{"formula": "ordered Zr0.5Ti1.5MoFe6", "sg": "P-62m", "xc": "r2SCAN", "maximum on-site magnetic moment [Bohr magnetons]": 2.64, "spontaneous magnetization [T]": 1.24, "absolute DOS spin polarization at EF [%]": 21, "E(lowest non-FM order) − E(FM) [meV per magnetic atom]": 42}
{"formula": "In3Ti2S8", "sg": "Imm2", "xc": "r2SCAN", "maximum on-site magnetic moment [Bohr magnetons]": 0.39, "spontaneous magnetization [T]": 0.00, "E(lowest non-FM order) − E(FM) [meV per magnetic atom]": -3}
{"formula": "CaMn2N2", "sg": "P-3m1", "xc": "r2SCAN", "maximum on-site magnetic moment [Bohr magnetons]": 3.45, "spontaneous magnetization [T]": 0.00, "E(lowest non-FM order) − E(FM) [meV per magnetic atom]": -462}
{"formula": "Lu2CuO4", "sg": "I4/mmm", "xc": "HSE06", "maximum on-site magnetic moment [Bohr magnetons]": 0.66, "spontaneous magnetization [T]": 0.00}
{"formula": "YAuRu2O6", "sg": "Cm", "xc": "r2SCAN", "remark": "the magnetic order is undecided", "maximum on-site magnetic moment [Bohr magnetons]": 1.33, "spontaneous magnetization [T]": 0.07, "absolute DOS spin polarization at EF [%]": 17, "E(lowest non-FM order) − E(FM) [meV per magnetic atom]": -3}
{"formula": "CuFeInO4", "sg": "P2/m", "xc": "HSE06+D3", "maximum on-site magnetic moment [Bohr magnetons]": 3.83, "spontaneous magnetization [T]": 0.00, "E(lowest non-FM order) − E(FM) [meV per magnetic atom]": -55}
{"formula": "Ba3V4Ag3", "sg": "C2/m", "xc": "r2SCAN", "remark": "the magnetic order is undecided", "maximum on-site magnetic moment [Bohr magnetons]": 1.64, "spontaneous magnetization [T]": 0.15, "absolute DOS spin polarization at EF [%]": 8}
{"formula": "Mn8Si", "sg": "R-3m", "xc": "r2SCAN", "maximum on-site magnetic moment [Bohr magnetons]": 3.69, "spontaneous magnetization [T]": 0.00, "absolute DOS spin polarization at EF [%]": 0.00, "E(lowest non-FM order) − E(FM) [meV per magnetic atom]": -234}
{"formula": "Cr2SnBi4", "sg": "P-3m1", "xc": "r2SCAN+rVV10", "maximum on-site magnetic moment [Bohr magnetons]": 2.94}
{"formula": "Bi2Cu2O5", "sg": "Ibam", "xc": "r2SCAN+rVV10", "maximum on-site magnetic moment [Bohr magnetons]": 0.56, "spontaneous magnetization [T]": 0.00, "E(lowest non-FM order) − E(FM) [meV per magnetic atom]": -79.9}
{"formula": "Zn3Fe2Al4Te12", "sg": "I-42m", "xc": "r2SCAN", "maximum on-site magnetic moment [Bohr magnetons]": 3.43, "spontaneous magnetization [T]": 0.00, "E(lowest non-FM order) − E(FM) [meV per magnetic atom]": -399}
{"formula": "Ba4CaGe", "sg": "P21/m", "xc": "r2SCAN", "maximum on-site magnetic moment [Bohr magnetons]": 0.08, "spontaneous magnetization [T]": 0.00, "absolute DOS spin polarization at EF [%]": 0.00}
{"formula": "CoNiIr3In2", "sg": "Pm", "xc": "r2SCAN", "remark": "the magnetic order is undecided", "maximum on-site magnetic moment [Bohr magnetons]": 2.09, "spontaneous magnetization [T]": 0.33, "absolute DOS spin polarization at EF [%]": 2, "E(lowest non-FM order) − E(FM) [meV per magnetic atom]": 0.0}
{"formula": "Mg3MnNi3Rh", "sg": "R-3m", "xc": "r2SCAN", "maximum on-site magnetic moment [Bohr magnetons]": 3.84, "spontaneous magnetization [T]": 0.52, "absolute DOS spin polarization at EF [%]": 18, "E(lowest non-FM order) − E(FM) [meV per magnetic atom]": 62}
{"formula": "Cu2FeF6", "sg": "P21/c", "xc": "r2SCAN+U", "maximum on-site magnetic moment [Bohr magnetons]": 3.53, "spontaneous magnetization [T]": 0.00, "E(lowest non-FM order) − E(FM) [meV per magnetic atom]": -10}
{"formula": "CoInSn2", "sg": "Aea2", "xc": "r2SCAN", "remark": "the magnetic order is undecided", "maximum on-site magnetic moment [Bohr magnetons]": 0.55, "spontaneous magnetization [T]": 0.00, "absolute DOS spin polarization at EF [%]": 0.00, "E(lowest non-FM order) − E(FM) [meV per magnetic atom]": -0.4}